Simulation summary

crystal	symmetry	functional	remark	magnetic moment [μB per atom]
GaMgY	P$\bar{6}$2m	r2SCAN	-	0.0
CuPtPdMg	P4/nmm	r2SCAN	-	0.0
CoTa2O6	P42/mnm	r²SCAN+U	-	0.0
ZnNi$_2$ZrSb$_2$	I$\bar{4}$2d	PBE	-	0.0
Rh$_3$Mn$_2$Hf	P$\bar{3}$m1	r2SCAN	-	1.5
HgMgS$_2$	I$\bar{4}$2d	r2SCAN	-	0.0
AgBi2Se3Cl	P21/m	PBE	-	0.0
SnSc$_2$C MAX phase	-	r2SCAN	-	0.0
Th2CoSi3	P6/mmm	r2SCAN	-	0.0
SnLi$_2$Na$_2$O$_4$	Cmcm	r2SCAN	-	0.0
CrOF$_2$	Cc	r²SCAN+U	the magnetic order is undecided	0.5
CuKSe	P6$_3$/mmc	vdW-DF3-opt2	-	0.0
HfB	Cmcm	PBE	-	0.0
AuLiS	Fddd	HSE06+D3	-	0.0
Y3AlC3	Pmma	r²SCAN+rVV10	-	0.0
GaRhTi	P6$_3$/mmc	r2SCAN	-	0.0
Bi$_3$La$_4$Ca$_2$	I4/mmm	r2SCAN	-	0.0
Tc$_2$MnPbO$_6$	P4$_2$mc	r²SCAN+U	-	0.0
Gd2CuZn	Fm-3m	PBE	-	0.0
FeNa$_2$CsF$_6$	R$\bar{3}$	r²SCAN+U	-	0.0
Cs2AgSbF6	Fm-3m	r2SCAN	-	0.0
GeAs	P6$_3$mc	r²SCAN+D4	-	0.0
Al$_2$WNb$_2$Ti$_3$	R3m	r2SCAN	-	0.0
BaCa	P4/mmm	r2SCAN	-	0.0